r²SCAN run on Sr2CaSnTe2Se2 (P2/m), +3.6% shear strain between [001] and [010] finished: mean distance to the nearest neighbour = 3.129 Å, shortest distance from Sn to its first shell of neighbours = 3.123 Å, longest distance from Sn to its first shell of neighbours = 3.197 Å